DFT results

- hydroxylated monoclinic HfO2(-111) surface (2.3 terminal OH/nm², 2.3 bridging OH/nm²), surface Hf atom (bonded to 6 O, and to I of the adsorbate; 1.5 Å below the adsorbate-free surface's top heavy atom) beside the adsorbed product of the step O-HfI3* + H2O → O-HfI2(OH)* + HI (earlier: HfI4 binds at O-H and loses I as HI), 0.76 nm⁻² coverage: r2SCAN on r2SCAN+rVV10 geometries (remark: the product may have lower forms) Bader charge of Hf (ground state) 2.63 e, Bader charge of Hf (with the core hole, counting its charge) 2.70 e
- amorphous Al2O3 with 7.2 OH groups/nm², intact adsorbed SiCl2, 0.90 nm⁻² coverage: r2SCAN on r2SCAN+rVV10 geometries (remark: one small patch, and a learned potential made the glass; the surface is metastable, as it has a lower form; at best metastable, as a reacted form is lower; a bond of the surface opens) shift of the vacuum level by the adsorbate (relative to the adsorbate-free surface) 0.78 eV
- amorphous SiO2 with a surface OH density of 4.1 nm⁻², etch step (*O)2SiF2 + HCl(g) + NH3(g) → (*O)SiClF2 + *OH + NH3(g) (HCl breaking the Si-O back bond, with NH3 as the proton's relay; once the site has reacted with 1 HF), central Si with r(Si–F) = 1.57, 1.58 Å and r(Si–O) = 1.60, 1.61 Å before reaction, scissile bond 1.61 Å, A_cell = 1.45 nm²: r2SCAN+rVV10 (remark: one patch of a glass that a learned potential made; one site of one small amorphous model; the surface is metastable, as it has a lower form) highest occupied level of the slab (before the step, relative to vacuum) -8.03 eV, lowest unoccupied level of the slab (before the step, relative to vacuum) -1.70 eV, highest occupied level of the slab (after the step, with any gaseous product gone, relative to vacuum) -8.23 eV, lowest unoccupied level of the slab (after the step, with any gaseous product gone, relative to vacuum) -1.81 eV
- orthorhombic Pca2₁ ZrO2, (111) film, -3% biaxial strain, homogeneous switching via Pbcm with O crossing the cation planes: r2SCAN+rVV10 (remark: this method missed its lab check; real films switch at far lower fields) intrinsic coercive field from the path's steepest slope (forward) 11.5 MV/cm, intrinsic coercive field from the path's steepest slope (backward) 11.5 MV/cm
- gas-phase reaction MoO2HBr → MoO2 + HBr: transition-state theory on PBE0-D3(BJ) (remark: not checked against measurements; the saddle lies below the separated products; the products need a change of spin) log10 of the high-pressure rate constant in s⁻¹ (200 °C) -16.5, log10 of the high-pressure rate constant in s⁻¹ (300 °C) -10.6, log10 of the high-pressure rate constant in s⁻¹ (400 °C) -6.5
- bare tungsten(110), reaction HBpin → C6H12BO2* + H* (by C-H scission; HBpin = pinacolborane), cell footprint 1.13 nm²: optB88-vdW//r2SCAN+rVV10 (remark: r2SCAN+rVV10 missed its lab check on barriers) activation barrier (from the adsorbed state) 0.70 eV, transition-state energy (relative to the separated reactants) -1.11 eV
- MgH(OH) → Mg(OH) + H (gas phase): CCSD(T)//ωB97X-D3(BJ) (remark: not checked against measurements) bond dissociation energy at 0 K 2.97 eV
- Al(N(CH3)3) adsorbed on Al-terminated γ-TiAl(110): RPBE//rev-vdW-DF2 (remark: the same calculation in rev-vdW-DF2 missed its lab check) formation energy (against Al(s), CH4(g), NH3(g) and H2(g)) 2.84 eV
- amorphous InGaZnO4 of low density (4.75 g/cm³), O atom (neighbours Ga at 1.82 Å (which has 3 O), Ga at 1.89 Å (4 O), In at 2.22 Å (5 O); 2.98 Å from the defect) at an O vacancy (charge +2; the missing O was bonded to 1 Ga and 2 Zn; nearest metals Ga at 2.5 Å, Zn at 2.8 Å, Zn at 2.9 Å, In at 3.0 Å and Ga at 3.7 Å), 1 eV broadening, energy scale calibrated to ZnO's measured peak: LAK with a full core hole on r2SCAN geometries (remark: not checked against measurements; a learned potential made the glass) peak cross-section of the O K-edge absorption (1st of 4 peaks) 1.06 Mb, peak cross-section of the O K-edge absorption (2nd of 4 peaks) 0.78 Mb, peak cross-section of the O K-edge absorption (3rd of 4 peaks) 0.73 Mb, peak cross-section of the O K-edge absorption (4th of 4 peaks) 0.45 Mb
- Cl⁺ fragment ion production via e⁻ + Ga(GeH3)Cl2 → Ga(GeH3)Cl + Cl⁺ + 2e⁻ in the gas phase: CCSD(T)//ωB97X-D3(BJ) (remark: not checked against measurements) thermochemical threshold energy at 0 K 17.17 eV
- N2H4* → 2 NH2* on O-precovered Mo(110) (8.0 O/nm²), 1.12 nm² of surface per periodic cell: harmonic transition-state theory on optB88-vdW//rev-vdW-DF2 (remark: the same calculation in rev-vdW-DF2 missed its lab check on clean surfaces' barriers; any barrier to entering the layer is left out) log10 of the reaction probability per collision from the gas (300 °C, if the layer doesn't block it) 0.0
- the gas-phase dissociative electron attachment e⁻ + ZnH(SH) → Zn(SH)⁻ + H: r2SCAN-D4//ωB97X-D3(BJ) (remark: not checked against measurements) thermochemical threshold energy at 0 K 1.62 eV
- dissociative attachment process e + YH2(NH2) → H + YH(NH2)⁻ in the gas phase: r2SCAN-D4//ωB97X-D3(BJ) (remark: not checked against measurements) thermochemical threshold energy at 0 K 2.35 eV
- AlCl2⁻ formation through loss of neutral SiH3 in DEA to gaseous Al(SiH3)Cl2: CCSD(T)//ωB97X-D3(BJ) (remark: not checked against measurements) thermochemical threshold energy at 0 K 0.69 eV
- pristine (0001) facet of β-phase Si3N4, surface Si atom (bonded to 3 N, and to N of the adsorbate; 0.2 Å below the adsorbate-free surface's top heavy atom) beside intact adsorbed SiMe3(NMe2), 0.67 nm⁻² coverage: r2SCAN+rVV10 (remark: the surface is metastable, as it has a lower form; at best metastable, as a reacted form is lower) shortest bond length Si-N 1.62 Å, longest bond length Si-N 1.81 Å, bond length Si-N (to the adsorbate) 1.91 Å
- bare TiN(100), tricarbonyl(cycloheptatriene)molybdenum adsorbed on a full inhibitor layer of butanethiol (bound by BuSH → C4H9S* + ½ H2; 5.6 per nm²), 1.78 nm² cell: r2SCAN+rVV10 (remark: not checked against measurements; its electronic state is in doubt; the reference layer relaxed to a lower form) molecular adsorption energy (negative if bound) -0.45 eV
- reaction CO* → C* + O* on N-terminated ε-TaN(10-11): optB88-vdW//rev-vdW-DF2 (remark: the same calculation in rev-vdW-DF2 missed its lab check) activation barrier from the adsorbed reactant 0.67 eV, energy of the transition state relative to the gas-phase reactant -1.27 eV
- CH3CH2C on Ni-terminated δ-Ni2Si(100), axes b < a < c: RPBE//rev-vdW-DF2 (remark: the same calculation in rev-vdW-DF2 missed its lab check) formation energy (against CH4(g) and H2(g)) 3.61 eV
- β-gallium oxide, N–Si defect pair (N_O–Si_Ga), ground-state structure at each charge state q: DFT-r2SCAN (remark: not checked against measurements) lowest principal value of the elastic dipole (positive if it expands the crystal) (charge 0) -5.8 eV, middle principal value of the elastic dipole (positive if it expands the crystal) (charge 0) -5.1 eV, highest principal value of the elastic dipole (positive if it expands the crystal) (charge 0) -1.1 eV
- perovskite CaHfO3, (111) film at +2% biaxial strain, space group P21/c, pseudocubic axes a ≤ b ≤ c, single domain at 0 K and fixed strain: DFT (LDA) (remark: not checked against measurements) mean static permittivity 32.7, static permittivity normal to the film 32.2, static permittivity along a 25.2, static permittivity along b 25.2, static permittivity along c 47.8
- V_O near the a-HfO2/a-InGa3Zn2O8 interface, a-HfO2 side, 5.5 Å from interface 2, site with 4 Hf nearest neighbors: TASK (remark: one site in one model; a nearby site is lower; a lower state of another sort isn't counted; a lower structure may be missing; the same calculation in HSE06 missed its lab check) transition level above valence band of amorphous InGa3Zn2O8 (+2/+1) 2.55 eV
- 4H-silicon carbide, Au at the Si position (Au_Si), lattice site of multiplicity 2 and Wyckoff letter b, bonded to 4 C, bond lengths averaging 1.89 Å: DD-RSH-CAM distance from the Au atom to its nearest neighbour, C (charge -1) 2.13 Å, displacement of the Au atom from the lattice site (charge -1) 0.06 Å, distance from the Au atom to its nearest neighbour, C (charge -2) 2.14 Å, displacement of the Au atom from the lattice site (charge -2) 0.02 Å, distance from the Au atom to its nearest neighbour, C (charge -3) 2.16 Å, displacement of the Au atom from the lattice site (charge -3) 0.02 Å
- GaAs (F-43m) with S on 6.25% of the As sites (1.4×10²¹ cm⁻³), periodic array of neutral dopants, at the undoped r2SCAN lattice, no spin-orbit coupling: LAK on r2SCAN geometries (remark: not checked against measurements) shift of the valence band edge on doping (aligned at the host's cores) -0.149 eV, spectral weight kept by the valence band edge 95 %, share of the valence band edge on S 2.4 %, shift of the conduction band edge on doping (aligned at the host's cores) -0.274 eV, spectral weight kept by the conduction band edge 91 %, share of the conduction band edge on S 4.5 %
- subsurface O interstitial in Ru(0001), 1.7 O atoms/nm², lowest-energy site 2.15–4.3 Å below the surface: rev-vdW-DF2 largest displacement of a host atom 0.36 Å, strain energy of the host lattice 2.27 eV